When beta-ZrNBr (0001) (top layer Br, then Zr, from the bulk band edges) is calculated with r2SCAN+rVV10, the electron affinity (EA) is 4.7 eV.
When a missing oxygen atom in Li5NbO5 (space group C2/m, #12) (site 4i at 0.16 0 0.82) is calculated with r2SCAN with HSE06 band edges (remark: further charges may be stable), the double donor level (2+/1+) above E_v is 3.81 eV and the double donor level (2+/1+) below E_c is 0.81 eV.